DFT results

rev-vdW-DF2 run on substitutional Mg at the Ti site 0.8 Å below the Si/Ti-terminated TiSi(210) surface, axis convention b < c < a finished: Δz of Mg from the topmost clean-surface atoms (positive outward) = -0.53 Å, Mg displacement from the ideal lattice site = 0.31 Å, closest magnesium–silicon contact distance = 2.66 Å, closest magnesium–titanium contact distance = 3.15 Å, atoms-in-molecules (AIM) charge of magnesium = 1.48 e, maximum relaxation distance of any host atom = 0.17 Å